{"formula": "SiGeO4", "sg": "I41md", "xc": "HSE06+D3(BJ)", "remark": "doubtful: it includes the strain energy of another functional's geometry", "mixing energy relative to GeO2 and SiO2 in the P42/mnm structure [meV atom⁻¹]": 29.40}